First-principles data

LaNi<sub>4</sub>In<sub>6</sub> intermetallic in No. 121, (100) face, 10.0 Å film by BEEF-vdW => mean density of states in a window of roughly ±0.2 eV centred on E<sub>F</sub> 0.767 states/eV per atom
TiV<sub>2</sub>N (titanium vanadium nitride) in No. 129, (100) face, 7.5 Å film by PBEsol+DMFT => largest local d moment surviving at long times in the paramagnet 0.868 Bohr magnetons, highest instantaneous on-site magnetic moment of the d electrons 2.125 Bohr magnetons, ratio of the quasiparticle effective mass to the band mass 1.502
In<sub>4</sub>Ga<sub>3</sub>Te<sub>6</sub>Se in No. 2, neutral v<sub>Te</sub> (next to 2 Ga and 4 In), 28-atom cell, from the pure elements by hybrid DFT (HSE06) (remark: doubtful: it includes the strain energy of another functional's geometry) => ΔE<sub>f</sub> 0.93 eV
Mg<sub>4</sub>GaSn<sub>5</sub> intermetallic in No. 123 by r²SCAN+D3(BJ)-ATM => mean density of states in a window of roughly ±0.2 eV centred on E<sub>F</sub> 0.403 states/eV per atom
Y2TaNbSi2 in P-4m2, neutral Nb interstitial, 24-atom cell, from the pure elements by r²SCAN+SOC (remark: doubtful: it includes the strain energy of another functional's geometry) => ΔE<sub>f</sub> 4.35 eV
Pb<sub>3</sub>SnSe<sub>4</sub> (lead tin selenide) in No. 139, neutral Li<sub>i</sub>, 32-atom cell by hybrid DFT (HSE06) => calculated E<sub>LUMO</sub> − E<sub>HOMO</sub> 0.000 eV
AsNbO<sub>4</sub> in No. 4, neutral As<sub>i</sub>, 24-atom cell by DFT (r2SCAN) (remark: doubtful: the cell isn't fully relaxed) => total spin magnetic moment of the cell 1 Bohr magnetons, largest on-site spin moment 0.207 Bohr magnetons
Be<sub>2</sub>SbN<sub>3</sub> in No. 36 by PET-OMat-S (machine-learned potential) => Hill shear modulus 121.3 GPa, Hill-averaged Young's modulus 291.2 GPa, Poisson's ratio (Voigt–Reuss–Hill average) 0.200, isotropic aggregate V<sub>P</sub> 7.964 km s⁻¹, polycrystalline transverse sound velocity 4.876 km s⁻¹, Debye temperature Θ<sub>D</sub> from the average sound velocity 747.4 K
FeCo<sub>2</sub>NiSe<sub>6</sub> (iron cobalt nickel selenide) in No. 146, Mn<sub>Co</sub> (site 2 of 2), 1 in 6 by DFT-PBEsol => substitution energy E<sub>sub</sub> 0.03 eV
Hf4Fe in I4/m, (100) surface, 7.7 Å film by DFT-PBEsol => magnetic moment 0.00 μB per atom
LaCo<sub>2</sub>Zn<sub>5</sub> intermetallic in No. 71 by r²SCAN+rVV10 => cell volume per atom 15.8 Å^3/atom
AuInBi intermetallic in No. 186 by PET-OMat-S (machine-learned potential) => incompressibility 51 GPa
Ti<sub>4</sub>CO<sub>5</sub> in No. 12 by DFT-PBEsol (remark: without LO-TO splitting) => highest optical phonon frequency at Γ 720 cm-1
ordered ZnS<sub>0.25</sub>Te<sub>0.75</sub> in No. 156, Ga<sub>Zn</sub> (site 4 of 4), 1 in 16 by hybrid DFT (HSE06) => calculated E<sub>LUMO</sub> − E<sub>HOMO</sub> 0.000 eV
ScBiS<sub>3</sub> (scandium bismuth sulfide) in No. 11, (100) face, 12.2 Å film by BEEF-vdW => calculated minimum direct band gap 1.020 eV
LaCe<sub>3</sub>In<sub>2</sub>Ge<sub>4</sub> (lanthanum cerium indium germanide) in No. 38 by MACE-MPA-0 (machine-learned potential) => formation energy from the elements -0.68 eV/atom
Sr<sub>2</sub>Pd<sub>4</sub>AuGa<sub>3</sub> intermetallic in No. 115, neutral Au<sub>i</sub>, 30-atom cell, from the pure elements by r²SCAN+SOC (remark: doubtful: it includes the strain energy of another functional's geometry) => ΔE<sub>f</sub> 0.17 eV
PbSn<sub>2</sub>ZnSe<sub>3</sub>S in No. 1 by hybrid DFT (HSE06) => calculated band gap E<sub>g</sub> 1.05 eV
In4Ga2Te3Se3 in P3m1, neutral Se vacancy (site 1 of 3), 36-atom cell by r²SCAN+D3(BJ) => mean radial displacement of the defect's first coordination shell (positive outward) -0.371 angstrom, max. displacement of host atoms 0.371 angstrom
ZrCo<sub>2</sub>Al intermetallic in No. 225, (110) face, 4.2 Å film by DFT-PBEsol => E<sub>surf</sub> 1.96 J m-2
LuScCF<sub>2</sub> in No. 12 by BEEF-vdW => Hill shear modulus 47.62 GPa, Hill-averaged Young's modulus 111.9 GPa, highest phonon frequency at q = 0 for the cell used in the calculation 615.4 cm-1, Poisson's ratio (Voigt–Reuss–Hill average) 0.175, isotropic aggregate V<sub>P</sub> 4.379 km s⁻¹, polycrystalline transverse sound velocity 2.748 km s⁻¹
wurtzite AlN in No. 186 by DD-RSH-CAM => calculated largest E<sub>g</sub> near the Fermi energy 6.508 eV, calculated E<sub>LUMO</sub> − E<sub>HOMO</sub> 6.508 eV; vs experiment: band gap = 6.2 eV (2H, 300 K)
MgPb<sub>2</sub>SSe<sub>2</sub> in No. 156 by DFT (LDA) (remark: doubtful: the gap is so narrow that the bands may be inverted) => conduction-band effective mass 0.24 mₑ
AlCl3 in R-3, sheet, 2 layers by r²SCAN+rVV10 => conduction-band effective mass 1.38 mₑ
Mg<sub>2</sub>CdO<sub>3</sub> (magnesium cadmium oxide) in No. 9, (010) face, 5.0 Å film by r²SCAN+D3(BJ)-ATM => calculated minimum direct band gap 2.353 eV
BaCoTe2O8 in C2/m, (100) surface, 8.5 Å film by PBEsol+U (remark: doubtful: it includes the strain energy of another functional's geometry) => E<sub>surf</sub> 0.54 J m-2
Zr<sub>3</sub>IrRh<sub>2</sub>Zn<sub>3</sub> intermetallic in No. 189, (10-10) face, 12.6 Å film by DFT-PBEsol => mean density of states in a window of roughly ±0.2 eV centred on E<sub>F</sub> 0.701 states/eV per atom
ordered In<sub>0.75</sub>Al<sub>0.25</sub>As in No. 166, neutral v<sub>As</sub> (next to 3 Al and 3 In), 32-atom cell, from the pure elements by DFT-PBEsol => ΔE<sub>f</sub> 0.67 eV
wurtzite BeSe in P63mc by DFT-PBEsol => photon energy at which the absorption coefficient reaches 10 μm⁻¹ 4.534 eV, reflectance at 589 nm 21.09 %, RI at 589 nm 2.699, k (589 nm) 0.000, RI at 193 nm 2.711, k (193 nm) 2.738
Cd4ZnSTe4 in C2 by HSEsol => calculated band gap E<sub>g</sub> 1.33 eV
CsCl-type RhIn, Cd<sub>In</sub>, 1 in 16 by r²SCAN+SOC => substitution energy E<sub>sub</sub> 0.21 eV
Ca<sub>3</sub>NTe in No. 166, Br<sub>Te</sub>, 1 in 7 by PET-MAD-S 1.6 (machine-learned potential) => substitution energy E<sub>sub</sub> 1.07 eV